{"compound": "CdGe2Br6", "space_group": "C2/m", "method": "r²SCAN+rVV10", "E_f [eV/atom]": -0.92}
{"compound": "TiRuNiAl", "space_group": "F-43m", "method": "PBEsol", "remark": "without LO-TO splitting", "highest optical phonon frequency at Γ [cm-1]": 327}